DFT results

(001) pyrite-type MgF₂ surface, 10.0 Å film / r2SCAN+D4 / calculated bandgap energy: 6.28 eV [measured: bulk MgF2 (P42/mnm): optical gap 11.8 eV (single crystal)]